compound  space group  case  method  remark  result
IGZO (InGaZnO4)  P2/m  silicon–vacancy defect pair (Si(Ga)–V(Zn)), long-range-ordered alloy  HSE06 hybrid DFT  shallow levels aren't counted  lower limit of the stable charge-state range -1 e
C16H6O8Pb2  C2/m  O vacancy, site 8j at 0.12 0.13 0.33, in equilibrium with the phases into which the crystal would decompose  r2SCAN+rVV10 with HSE06 band edges  -  defect formation energy ΔH_D,q (q = +2, E_F = E_V) 0.50 eV; defect formation energy ΔH_D,q (q = +1, E_F = E_V) 1.00 eV; defect formation energy ΔH_D,q (q = 0, E_F = E_V) 2.21 eV; defect formation energy ΔH_D,q (q = -1, E_F = E_V) 4.97 eV
DyPdBi  F-43m  hydrogen interstitial defect  r2SCAN with HSE06 band edges  4f levels left out  (0/−) thermodynamic transition level above the valence band edge 0.01 eV; (0/−) thermodynamic transition level below the conduction band edge 0.23 eV
Co13Ir2(1-21) surface  P-1  top layer Co13Ir2, then Co13Ir2  r2SCAN meta-GGA  -  shift of the outer Co atoms toward the vacuum, relative to the slab midplane -0.08 Å; shift of the outer Ir atoms toward the vacuum, relative to the slab midplane 0.00 Å
Al4Sb3As  P-43m  As on Al's site, in the growth that favours it most  r2SCAN+rVV10 with HSE06 band edges  -  defect formation energy ΔH_D,q (q = +2, E_F = E_V) 1.29 eV; defect formation energy ΔH_D,q (q = +1, E_F = E_V) 1.45 eV; defect formation energy ΔH_D,q (q = 0, E_F = E_V) 2.07 eV; defect formation energy ΔH_D,q (q = -1, E_F = E_V) 3.81 eV; defect formation energy ΔH_D,q (q = -2, E_F = E_V) 5.37 eV
HZO (HfZrO4)  Pc  strontium–vacancy defect pair (Sr(Hf)–V(O)), long-range-ordered alloy  r2SCAN meta-GGA  the host may rearrange around Sr_Hf–v_O(+2)  (2+/0) thermodynamic transition level above the valence band edge 0.00 eV
wurtzite gallium nitride  P6_3mc  iron–hydrogen defect pair (Fe(Ga)–H(i))  r2SCAN meta-GGA  -  (+/0) thermodynamic transition level above the valence band edge 1.03 eV
GaAlTe3  Cc  fluorine on the tellurium site, Wyckoff 4a (0.4, 0.08, 0.65), at the chemical potential limit that most favors the defect  r2SCAN+rVV10 with HSE06 band edges  further charges may be stable  defect formation energy ΔH_D,q (q = +1, E_F = E_V) 1.26 eV; defect formation energy ΔH_D,q (q = 0, E_F = E_V) 1.92 eV; defect formation energy ΔH_D,q (q = -1, E_F = E_V) 2.51 eV